Calculated properties

Calculations on PbO on MoSeTe with r2SCAN+rVV10 with HSE06 band edges yield a conduction-band offset (PbO minus MoSeTe) of 1.54 eV.

Calculations on P6₃/mmc Nd (0001) on I4/mmm Y₂BiO₂ (001), fit 2 with r2SCAN+rVV10 yield a work per unit area to separate the interface into two free surfaces of 2.50 J m⁻², a shortest nearest-neighbour distance across the interface of 3.14 angstrom and a V_CPD of -1.90 eV.

Calculations on Fm-3m Cu(111) on C2/c SnNb2O6(001) with r2SCAN+rVV10 yield a shortest nearest-neighbour distance across the interface of 2.10 angstrom and a dipole-induced potential shift at the interface of 0.0591 eV.

Calculations on I4/mmm NbPd₃ (112) on F4̄3m BAs (110) with r2SCAN+rVV10 (remark: this method failed a lab check: work of separation) yield a work per unit area to separate the interface into two free surfaces of 2.60 J m⁻².

Calculations on a P6₃/mmc Ta₂AlC (0001) contact to F4̄3m ZnS (110) with r2SCAN+rVV10 with HSE06 band edges (remark: this method failed a lab check: a barrier's change between two metals on one substrate) yield an n-SBH of 0.514 eV and a p-SBH of 2.89 eV.

Calculations on GaSe monolayer in contact with Au (111) with r2SCAN+rVV10 yield an unrelaxed work of separation W_sep of 0.478 J m⁻², a sheet-to-surface distance of 3.04 angstrom, a contact work function of 5.32 eV and a vacuum level (VL) shift due to the added sheet of -0.915 eV.

Calculations on MoSSe monolayer (Se side down) in contact with Ir (100) with r2SCAN+rVV10 with HSE06 band edges (remark: this method failed a lab check: a barrier's change between two contacts, against spectra) yield an n-SBH of 0.974 eV and a p-SBH of 0.973 eV.

With r2SCAN+rVV10 with HSE06 band edges, we obtain for a Pm3̄m TiRu (110) contact to C2/m Al₂O₃ (100) (remark: this method failed a lab check: a barrier's change between two metals on one substrate) an n-SBH of 1.95 eV and a p-SBH of 4.68 eV.

Calculations on P4₂/mnm MgF₂ (100) on P3₁21 Te (101̄0) with r2SCAN+rVV10 yield a work per unit area to separate the interface into two free surfaces of 0.273 J m⁻², a shortest nearest-neighbour distance across the interface of 3.08 angstrom and a dipole-induced potential shift at the interface of 0.630 eV.

Calculations on F4̄3m BAs (111)B on P3₁21 BiPO₄ (0001) with r2SCAN+rVV10 yield a work per unit area to separate the interface into two free surfaces of 1.23 J m⁻², a shortest nearest-neighbour distance across the interface of 1.40 angstrom and a dipole-induced potential shift at the interface of 1.58 eV.

Calculations on a Pm3̄m NiAl (110) contact to P6₃/mmc MgMoN₂ (0001), fit 2 with r2SCAN+rVV10 with HSE06 band edges (remark: this method failed a lab check: a barrier's change between two metals on one substrate) yield an n-SBH of 1.52 eV and a p-SBH of -0.237 eV.

Calculations on the P6₃mc BeO (0001)A/R3m MoS₂ (0001) interface with r2SCAN+rVV10 with HSE06 band edges yield a valence-band offset (BeO minus MoS₂) of -1.87 eV and a conduction-band offset (BeO minus MoS₂) of 6.32 eV.

Calculations on the P6₃/mmc BaAgSb (101̄0)/Pm3̄m BaSnO₃ (100) interface with r2SCAN+rVV10 with HSE06 band edges yield a valence-band offset (BaAgSb minus BaSnO₃) of 3.28 eV and a conduction-band offset (BaAgSb minus BaSnO₃) of 1.05 eV.

With r2SCAN+rVV10 with HSE06 band edges, we obtain for a vertical HfSe₃/PtS₂ heterostructure of monolayers (remark: this method failed a lab check: barrier for holes) a valence-band offset (PtS₂ minus HfSe₃) of -1.14 eV.

With r2SCAN+rVV10, we obtain for I4̄2d AgGaS₂ (101) on Pbam PbZrO₃ (001) a work per unit area to separate the interface into two free surfaces of 1.14 J m⁻², a shortest nearest-neighbour distance across the interface of 1.87 angstrom and a dipole-induced potential shift at the interface of 1.90 eV.

With r2SCAN+rVV10, we obtain for P6₃/mmc WSe₂ (0001) on F4̄3m CdSe (111)A a work per unit area to separate the interface into two free surfaces of 0.334 J m⁻², a shortest nearest-neighbour distance across the interface of 3.25 angstrom and a dipole-induced potential shift at the interface of -0.244 eV.

Calculations on P-3m1 Rb2PtC2(10-10) on R-3c Al2O3(11-23), fit 2 with r2SCAN+rVV10 yield a work per unit area to separate the interface into two free surfaces of 0.929 J m⁻², a shortest nearest-neighbour distance across the interface of 2.56 angstrom and a dipole-induced potential shift at the interface of -3.13 eV.

With r2SCAN+rVV10, we obtain for P4/mmm NbRu (111) on Fdd2 Sr₃As₄ (010) a shortest nearest-neighbour distance across the interface of 2.48 angstrom and a dipole-induced potential shift at the interface of 1.41 eV.

Calculations on the Fm3̄m Rb₂PtCl₆ (110)/Fd3̄m Si (110) interface, fit 2 with r2SCAN+rVV10 with HSE06 band edges yield a valence-band offset (Rb₂PtCl₆ minus Si) of -1.59 eV and a conduction-band offset (Rb₂PtCl₆ minus Si) of 0.313 eV.

With r2SCAN+rVV10, we obtain for P6̄m2 MoP (101̄0) on Pmn2₁ Cu₂MgSiSe₄ (010) (remark: this method failed a lab check: work of separation) a work per unit area to separate the interface into two free surfaces of 0.556 J m⁻².

Calculations on the F4̄3m ZnS (100)/Fm3̄m NaH (100) interface with r2SCAN+rVV10 with HSE06 band edges yield a valence-band offset (ZnS minus NaH) of 0.613 eV and a conduction-band offset (ZnS minus NaH) of -0.879 eV.

With r2SCAN+rVV10 with HSE06 band edges, we obtain for Pm-3m LaPd3(110) on P4/nmm LiOH(001) (remark: this method failed a lab check: a barrier's change between two metals on one substrate) an n-SBH of 1.04 eV and a p-SBH of 5.15 eV.

With r2SCAN+rVV10 with HSE06 band edges, we obtain for the Fm3̄m ZrO₂ (110)/F4̄3m GaAs (110) interface a valence-band offset (ZrO₂ minus GaAs) of -2.68 eV and a conduction-band offset (ZrO₂ minus GaAs) of 1.01 eV.

With r2SCAN+rVV10, we obtain for Pm3̄m ScPt (111) on P3̄m1 La₂O₃ (0001) a shortest nearest-neighbour distance across the interface of 1.98 angstrom and a dipole-induced potential shift at the interface of 1.53 eV.